DFT results

GeSi2N4 (#6), biaxial ε_∥ = +2%, (001) plane; PBE; hole conductivity effective mass (directional harmonic mean): 1.157 m_e; ⟨σ_∥⟩ (tension positive): 7.835 GPa
gallium oxide (#167), same cell size and shape as Sc2O3; MS2; hole conductivity effective mass (directional harmonic mean): 1.576 m_e
Zr3GeO8 (Amm2), on the lattice of Zr3HfO8; PBE (remark: doubtful); hole conductivity effective mass (directional harmonic mean): 2.586 m_e
SnGe3Se4 (Pm); LDA; hole conductivity effective mass (directional harmonic mean): 0.376 m_e
h-boron nitride (#194), (0001) biaxial strain, ε_∥ = +2%, ε_⊥ = 0; r2SCAN (remark: doubtful); hole conductivity effective mass (directional harmonic mean): 1.004 m_e
Cd5ZnS6 (Cm); PBE+D3; hole conductivity effective mass (directional harmonic mean): 0.310 m_e
Cd4SiS6 (#9), strained +3.6% in shear between [010] and [100]; PBEsol; hole conductivity effective mass (directional harmonic mean): 0.873 m_e; ΔE vs. the undeformed cell: 1.700 meV per atom; tangential stress: 0.676 GPa
Ba2ZrTiO6 (#123), under uniaxial strain of +2% in the [001] direction, other dimensions fixed; r2SCAN (remark: doubtful); hole conductivity effective mass (directional harmonic mean): 1.338 m_e
cubic strontium titanate (#221), biaxial ε_∥ = +1%, (001) plane; PBE (remark: doubtful); hole conductivity effective mass (directional harmonic mean): 1.204 m_e
alpha-silicon nitride (#159), biaxial ε_∥ = -0.75%, (0001) plane; GFN1-xTB (tight binding) (remark: doubtful); hole conductivity effective mass (directional harmonic mean): 2.518 m_e
ScLuAl2O6 (#51); PBEsol; hole conductivity effective mass (directional harmonic mean): 1.222 m_e
InGaScAlO6 (#8), biaxial ε_∥ = -0.75%, (001) plane; PBE (remark: doubtful); hole conductivity effective mass (directional harmonic mean): 4.808 m_e
wurtzite tin carbide, biaxial ε_∥ = +1.5%, (0001) plane; optB88-vdW; hole conductivity effective mass (directional harmonic mean): 0.127 m_e; ΔE vs. the undeformed cell: 6.654 meV per atom; ⟨σ_∥⟩ (tension positive): 3.971 GPa
hexagonal diamond silicon (#194), under uniaxial strain of +2.4% in the [0001] direction, other dimensions fixed; r2SCAN; hole conductivity effective mass (directional harmonic mean): 0.261 m_e; ΔE vs. the undeformed cell: 7.927 meV per atom; σ (uniaxial, tension positive): 5.161 GPa; vs experimental value: unstrained Si (Fd-3m): hole mass 0.49 m_e (300 K)
GaAl2Sb3 (#44); PBE; hole conductivity effective mass (directional harmonic mean): 0.127 m_e
In7AlP8 (P-42m); PBE+D3(BJ); hole conductivity effective mass (directional harmonic mean): 0.177 m_e